Computed values

Co1 Fe3 Ni3 Pt1 [Fmmm], neutral missing Fe atom (v(Fe)) (next to 2 Co, 2 Fe, 6 Ni and 2 Pt), relative to the pure elements, supercell of 32 atoms; DFT (r2SCAN); ΔEf: 1.7 eV
Al3 Ga3 In1 Sb7 [P1], neutral missing Al atom (v(Al)) (site 3 of 3), relative to the pure elements, supercell of 28 atoms; hybrid DFT (HSE06) (remark: doubtful: it includes the strain energy of another functional's geometry); ΔEf: 3.2 eV
Ge1 Mn2 Ni3 [R-3m], neutral missing Ge atom (v(Ge)), relative to the pure elements, supercell of 24 atoms; DFT (PBEsol); ΔEf: 2.7 eV
Ca1 Ga1 Ni2 [P63/mmc], neutral antisite Ni on the Ga sublattice (Ni(Ga)), relative to the pure elements, supercell of 32 atoms; DFT (r2SCAN); ΔEf: 1.4 eV
Ga2 Mg1 Se2 Te2 [P1], neutral missing Te atom (v(Te)) (site 2 of 2), relative to the pure elements, supercell of 35 atoms; PET-OMat-S+D3(BJ) (machine-learned potential); ΔEf: 2.1 eV
Al1 Mg3 Pd4 [I4/mmm], neutral missing Pd atom (v(Pd)), relative to the pure elements, supercell of 32 atoms; BEEF-vdW (remark: doubtful: it includes the strain energy of another functional's geometry); ΔEf: 1.7 eV
Si4 Zr5 [P63/mcm], neutral missing Zr atom (v(Zr)) (7-fold site), 36-atom supercell, Si-rich conditions; r2SCAN+D3(BJ)-ATM; ΔEf: 2.5 eV
B4 In1 Sb5 [Cm], neutral missing Sb atom (v(Sb)) (next to 2 B), relative to the pure elements, supercell of 30 atoms; DFT (r2SCAN); ΔEf: 0.8 eV
Ba5Al5Si [P-6m2], neutral Al vacancy (3-fold site), 44-atom cell, from the pure elements; hybrid DFT (HSE06) (remark: doubtful: it includes the strain energy of another functional's geometry); ΔEf: 1.2 eV
Mo3 Pd13 [Amm2], neutral missing Mo atom (v(Mo)) (next to 1 Mo and 11 Pd), 32-atom supercell, Mo-rich conditions; hybrid DFT (HSE06) (remark: doubtful: it includes the strain energy of another functional's geometry); ΔEf: 1.5 eV
P1 Pd8 Si2 [P-1], neutral interstitial C (C(i)), relative to the pure elements, supercell of 33 atoms; PET-OMat-S (machine-learned potential); ΔEf: 2.5 eV
Mo1 S3 Se7 Ta4 [R3m], neutral missing S atom (v(S)) (site 3 of 3), relative to the pure elements, supercell of 45 atoms; HSE06+D3(BJ) (remark: doubtful: it includes the strain energy of another functional's geometry); ΔEf: 3.5 eV
B3 Cu2 Rh4 [Amm2], neutral antisite B on the Rh sublattice (B(Rh)) (site 3 of 4), relative to the pure elements, supercell of 36 atoms; DFT (PBEsol); ΔEf: 3.7 eV
CaCuSb [P63/mmc], neutral Sb vacancy, 24-atom cell, from the pure elements; DFT-LDA (remark: doubtful: it includes the strain energy of another functional's geometry); ΔEf: 3.8 eV
C1 Rh1 Ti2 [R-3m], neutral missing C atom (v(C)), relative to the pure elements, supercell of 28 atoms; r2SCAN+SOC (remark: doubtful: it includes the strain energy of another functional's geometry); ΔEf: 2.5 eV
TaPd6Bi [P4/mmm], neutral Ta vacancy, 32-atom cell, from the pure elements; r2SCAN+SOC (remark: doubtful: it includes the strain energy of another functional's geometry); ΔEf: 1.9 eV
MnAlB [C2/m], neutral H interstitial, 36-atom cell, from the pure elements; MACE-MPA-0 (machine-learned potential); ΔEf: 0.3 eV
In3 La10 Sb3 [P-62m], neutral Sb interstitial (Sb(i)), relative to the pure elements, supercell of 32 atoms; DFT (PBEsol); ΔEf: -2.0 eV
C1 N4 Nb1 Zr4 [R-3m], neutral interstitial B (B(i)), relative to the pure elements, supercell of 30 atoms; DFT (PBEsol) (remark: doubtful: it relaxed to a cell whose proportions differ from the given one's by over 8%); ΔEf: 3.9 eV
La2 N2 Ni1 [I4/mmm], neutral missing N atom (v(N)), relative to the pure elements, supercell of 25 atoms; SevenNet-l3i5 (machine-learned potential); ΔEf: 2.8 eV
F8 Mg1 Sb2, neutral missing F atom (v(F)) (site 3 of 3) in a sheet, relative to the pure elements, supercell of 33 atoms; hybrid DFT (HSE06) (remark: doubtful: it includes the strain energy of another functional's geometry); ΔEf: 4.7 eV
Cu2 Ge3 Sr3 [Cmcm], neutral Ge interstitial (Ge(i)), relative to the pure elements, supercell of 32 atoms; hybrid DFT (HSE06) (remark: doubtful: it includes the strain energy of another functional's geometry); ΔEf: 0.3 eV
PuB2C [R-3m], neutral B vacancy, 24-atom cell, from the pure elements; DFT (PBEsol); ΔEf: 3.2 eV
Lu1 Pt1 Sn1 [P31m], neutral antisite Pt on the Sn sublattice (Pt(Sn)), relative to the pure elements, supercell of 27 atoms; optB88-vdW (remark: doubtful: it includes the strain energy of another functional's geometry); ΔEf: -0.5 eV
Al8 As3 Sb5 [Pm], neutral missing Al atom (v(Al)) (site 4 of 6), relative to the pure elements, supercell of 64 atoms; optB86b-vdW (remark: doubtful: it includes the strain energy of another functional's geometry); ΔEf: 2.6 eV
C5 Hf1 Ta5 [C2/m], neutral interstitial N (N(i)), relative to the pure elements, supercell of 33 atoms; r2SCAN+SOC (remark: doubtful: it includes the strain energy of another functional's geometry); ΔEf: -1.6 eV
Co2 Hf1 P2 [P-3m1], neutral interstitial N (N(i)), relative to the pure elements, supercell of 30 atoms; r2SCAN+rVV10; ΔEf: 1.1 eV
Al3 Co1 [P-1], neutral missing Al atom (v(Al)) (site 5 of 7), 32-atom supercell, Co-rich conditions; r2SCAN+rVV10; ΔEf: 1.2 eV
Ge1 Se2 [I-42d], neutral antisite Se on the Ge sublattice (Se(Ge)), 30-atom supercell, Ge-rich conditions; PBEsol+D3(BJ) (remark: doubtful: it includes the strain energy of another functional's geometry); ΔEf: 2.3 eV
Ge1 O16 Si1 Sn12 [P3m1], neutral missing Sn atom (v(Sn)) (site 1 of 4), relative to the pure elements, supercell of 30 atoms; DFT (PBEsol); ΔEf: 3.5 eV
Mn1 Rh3 Zn4 [P4/mmm], neutral antisite Mn on the Zn sublattice (Mn(Zn)) (next to 8 Rh and 6 Zn), relative to the pure elements, supercell of 32 atoms; DFT (PBEsol); ΔEf: 0.4 eV
Au2 Sn1 Sr1 Zn1 [I-4m2], neutral missing Sn atom (v(Sn)), relative to the pure elements, supercell of 25 atoms; r2SCAN+SOC (remark: doubtful: it includes the strain energy of another functional's geometry); ΔEf: 1.4 eV